Calculated properties

[HSE06@PBE] BiSb3S6, sheet (remark: doubtful): CBM depth below vacuum = 4.2 eV
[GGA-PBEsol] SnSi2 (Imm2), (010) surface, 12.4 Å film, hydrogen-capped: CBM depth below vacuum = 3.9 eV
[GGA-PBE] CaMnO3 (Pnma), (100) surface, 10.7 Å film (remark: not the ground state): CBM depth below vacuum = 5.1 eV
[HSE06@PBE] orthorhombic zinc silicon nitride (Pna2_1), (1 0 0) face, t_film = 5.2 Å: CBM depth below vacuum = 2.9 eV
[GGA-PBE] CdHgSSe (R3m), (11-20) surface, 8.4 Å film: CBM depth below vacuum = 4.4 eV
[HSEsol] monoclinic hafnium oxide, (0 0 1) face, t_film = 5.2 Å (remark: doubtful: the cells may differ in a second way, such as a distortion that only some of them made, so their differences needn't come from the stated change): CBM depth below vacuum = 2.5 eV; vs experiment: HfO2 (phase not stated): electron affinity = 2.5 eV
[GGA-PBEsol] InSbSTe2, freestanding sheet (remark: doubtful): CBM depth below vacuum = 5.3 eV
[HSE06@PBE] SnZnSSe (R3m), sheet, 3 layers (remark: doubtful): CBM depth below vacuum = 3.8 eV
[HSE] BiSbTe3 (R3m), sheet, 3 layers (remark: doubtful): CBM depth below vacuum = 4.4 eV
[LDA] WSeTe (P-3m1), freestanding sheet, 2-layer slab: CBM depth below vacuum = 3.5 eV
[GGA-PBEsol] GeSc2Se2Te2 (Imm2), (1 0 0) face, t_film = 8.4 Å: CBM depth below vacuum = 4.2 eV
[HSE06@PBE] rutile germanium dioxide (P4_2/mnm), (0 0 1) face, t_film = 7.3 Å: CBM depth below vacuum = 6.5 eV
[LDA] ordered Ga0.2Al0.8P (Imm2), (1 0 0) face, t_film = 5.8 Å: CBM depth below vacuum = 5.4 eV
[GGA-PBE] TiSnS4, sheet: CBM depth below vacuum = 6.3 eV
[HSE06@PBE] WMoSeTe3 (C2/m), freestanding sheet, layer count 1 (remark: doubtful): CBM depth below vacuum = 3.4 eV
[LDA] Mo2S3Se (P21/m), sheet, 1 layer (remark: doubtful): CBM depth below vacuum = 4.6 eV
[r2SCAN+rVV10] gallium(II) sulfide (R-3m), freestanding sheet, layer count 1: CBM depth below vacuum = 3.6 eV
[GGA-PBEsol] MgZnO2 (R-3m), (11-20) surface, 7.5 Å film: CBM depth below vacuum = 4.0 eV
[HSEsol] zirconia (P4_2/nmc), (1 0 0) face, t_film = 9.1 Å: CBM depth below vacuum = 1.8 eV; vs experiment: ZrO2 (phase not stated): electron affinity = 2.07 eV
[GGA-PBEsol] cubic ruthenium ditelluride, (0 0 1) face, t_film = 9.6 Å: CBM depth below vacuum = 4.4 eV
[GGA-PBEsol] β-silver telluride, (0 1 0) face, t_film = 6.6 Å: CBM depth below vacuum = 4.4 eV
[LDA] alpha-cristobalite silica, (0 0 1) face, t_film = 5.2 Å: CBM depth below vacuum = 4.7 eV; vs experiment: SiO2 (amorphous): electron affinity = 0.9 eV (300 K, approximate)
[GGA-PBE] TaNbAsP (Imm2), (010) surface, 3.4 Å film: CBM depth below vacuum = 4.8 eV
[LDA] orthorhombic zinc germanium nitride (Pna2_1), (1 0 0) face, t_film = 8.2 Å: CBM depth below vacuum = 4.5 eV
[HSE06@PBE] 3C-silicon carbide (F-43m), (1 1 0) face, d_slab = 10.8 Å, hydrogen termination: CBM depth below vacuum = 2.9 eV
[rVV10] orthorhombic palladium disulfide (Pbca), freestanding sheet, 2-layer slab: CBM depth below vacuum = 4.7 eV
[LDA] diamond cubic silicon, (1 1 1) face, d_slab = 15.8 Å, hydrogen termination: CBM depth below vacuum = 4.1 eV
[r2SCAN+D4] cadmium chloride (R-3m), freestanding sheet, layer count 1: CBM depth below vacuum = 3.7 eV
[PBE+U] TiGe2O6 (C2), (0 0 1) face, t_film = 5.9 Å: CBM depth below vacuum = 4.8 eV
[GGA-PBE] ordered Mg0.75Zn0.25O (R-3m), (11-20) face, t_film = 4.5 Å: CBM depth below vacuum = 3.8 eV
[HSE06@PBE] calcium fluoride (Fm-3m), (1 1 1) face, t_film = 12.6 Å: CBM depth below vacuum = 1.1 eV
[GGA-PBE] α-tin (Fd-3m), (3 1 1) face, d_slab = 11.8 Å, hydrogen termination: CBM depth below vacuum = 4.5 eV